r2SCAN on HSE06 geometries predicts that In on Ga's site next to Mn on Ga's site in wurtzite GaN (P63mc) (charge +2, spin 1, about C1 symmetry, nucleus: Ga with 4 N at 1.92 to 2.03 Å, 3.19 Å from the atom with the most spin) has a CQ(⁶⁹Ga) of 26.6 MHz and a Voronoi atomic spin population ρ of 0.009 electrons.
r2SCAN on HSE06 geometries predicts that Si on Ga's site next to Zn on Ga's site in β-Ga2O3 (C2/m) (charge +1, spin 1/2, on the Ga site with 4 O at a mean 1.84 Å and the Ga site with 4 O at a mean 1.84 Å, about C1 symmetry, nucleus: Ga with 4 O at 1.81 to 1.91 Å, 1.91 Å from the atom with the most spin) has a CQ(⁶⁹Ga) of 26.1 MHz and a Voronoi atomic spin population ρ of -0.006 electrons.